Compound; Space group; Functional; Remark; Highest Γ-point phonon frequency [cm^-1]
PtTaTl; #216; r2SCAN; without LO-TO splitting; 168
TaO2Br; Cmcm; r²SCAN+D4; without LO-TO splitting; 849
HfZrO4; P-1; r2SCAN; without LO-TO splitting; 759
CuC4N3; P1; r²SCAN+D4; without LO-TO splitting; 2280